InGaZnO4 (amorphous, quench rate = 270 K/ps), Zn atom (bonded to 4 O; 1.78 Å from the defect) at an O vacancy holding one H (charge +1; as H on metal; the missing O was bonded to 1 In and 2 Zn; nearest metals Zn at 1.8 Å, In at 2.2 Å, Zn at 2.3 Å, In at 2.8 Å and Ga at 3.1 Å) | r²SCAN (remark: such values missed their lab check; a learned potential made the glass; includes a lasting rearrangement of the glass) | ⁶⁷Zn quadrupole coupling constant (C_Q): -19.9 MHz | asymmetry parameter η of the electric field gradient tensor: 0.48
amorphous 1:1:2 indium-gallium-zinc oxide, Zn atom (neighbours O at 1.90, 1.92, 2.02 and 2.15 Å; nearest metal Zn at 2.92 Å; 2.46 Å from the defect) at interstitial H (charge +1; as a hydroxyl; nearest metals Zn at 2.3 Å, Zn at 2.5 Å, Ga at 2.5 Å, In at 2.9 Å and Ga at 3.0 Å) | HSE06 on r2SCAN geometries (remark: such values missed their lab check; a learned potential made the glass) | ⁶⁷Zn quadrupole coupling constant (C_Q): -28.5 MHz | asymmetry parameter η of the electric field gradient tensor: 0.69
amorphous indium zinc oxide with an atomic In:Zn ratio of 1:3, Zn atom (bonded to 4 O; 2.43 Å from the defect) at an O vacancy holding two H (charge +2; as one H on metal and a hydroxyl; the missing O was bonded to 1 In and 3 Zn; nearest metals Zn at 2.0 Å, Zn at 2.3 Å, Zn at 2.4 Å, In at 2.4 Å and Zn at 3.2 Å) | HSE06 on r2SCAN geometries (remark: such values missed their lab check; a learned potential made the glass; the sign means little, as η is near 1) | ⁶⁷Zn quadrupole coupling constant (C_Q): -24.9 MHz
amorphous 1:3:6 indium-gallium-zinc oxide, Zn atom (bonded to 3 O and 1 H; to 4 O without the defect; 1.95 Å from the defect) at an O vacancy holding one H (charge -1; as H on metal; the missing O was bonded to 1 Ga and 3 Zn; nearest metals Ga at 1.8 Å, Zn at 1.9 Å, Zn at 2.2 Å, Zn at 2.6 Å and Zn at 3.3 Å) | r²SCAN (remark: such values missed their lab check; a learned potential made the glass; metals trap two of the electrons, and in HSE06 such forms are almost never as stable as charge +1) | ⁶⁷Zn quadrupole coupling constant (C_Q): 31.5 MHz | asymmetry parameter η of the electric field gradient tensor: 0.69